Simulation summary

r2SCAN on r2SCAN+rVV10 geometries run on bare Ge(100), with buckled dimers (p(2×2)), Ge atom (in GeH3; bonded to 3 H, and to Ge of the surface) of reacted GeH4 (split into GeH3 (on Ge) and H (on Ge)), coverage 0.78 per nm² (remark: other products may be lower) finished: Bader effective charge of germanium in the ground state = 0.95 e, Ge Bader charge (core-hole state, incl. hole charge) = 0.84 e, adsorbate Bader electron gain in the core-hole state (overstates charge transfer) = 0.59